Simulation summary

formula	symmetry	functional	calculated band gap E_g [eV]
orthorhombic C₆CuF₅	Cmcm, #63	DD-r²SCANH	5.30
monoclinic C₆H₆FNO	P2₁, #4	rVV10	3.29